Formula	Space group	Case	Functional	Remark	Result	experiment
ZnCdMgO3	Cm, monoclinic	-	DFT (PBEsol)	-	conduction-band effective mass 0.17 mₑ	-
Hf2S3Se	Cm, monoclinic	free-standing 2D crystal, 1 monolayer	rVV10	-	formation energy -1.51 eV per atom	-
NbS2Cl2	C2/m	sheet, 1 layer	PBE+D3(BJ)	-	average nearest-neighbour interatomic distance 2.329 Å; vertical distance between the top and bottom atoms 4.069 Å; unit-cell edge length a 6.216 Å; cell length b 11.05 Å	-
GeSe2	P-3m1, trigonal	free-standing 2D crystal, 1 monolayer	PBE+D3(BJ)	-	calculated E_gap 0.00 eV	bulk GeSe2 (amorphous, glass): optical gap = 2.24 eV (approximate)
Sc4SSe3Te2	-	As substituting for Te in a sheet, 1 of 4 replaced	DFT-LDA	-	calculated electronic gap between occupied and empty levels 0.000 eV	-
(100)-oriented Al2SeS surface	Pmn21, orthorhombic	t_film = 7.5 Å	r2SCAN meta-GGA	-	calculated E_gap 1.57 eV	-
(100)-oriented In4AgNi surface	I422, tetragonal	t_film = 6.8 Å	DFT (PBEsol)	-	work function φ 4.22 eV	-
MoWO6	P4mm	P substituting for O (next to 1 W), under +1.5% of biaxial strain in the (001) plane, 4.17% P	DFT-LDA	doubtful: the moment doesn't fit the electron count, so bands are partly filled on this k-mesh	calculated electronic gap between occupied and empty levels 0.000 eV	-
GeBiSbSe4	-	sheet	HSE06@PBE	-	calculated E_gap 1.11 eV	-
NiSi	Pmmn	-	r²SCAN+rVV10	-	average DOS within approximately ±0.4 eV of the Fermi level 0.257 states/eV per atom	-
Mg2ZnS3	P-3m1	(11-20) surface, 9.1 Å film	revPBE	-	VBM depth below vacuum 4.90 eV	-
(110)-oriented OsCaSrH6 surface	F-43m, cubic	t_film = 10.4 Å	PET-OMAD-S (machine-learned potential)	-	surface energy per unit area 0.66 J/m²	-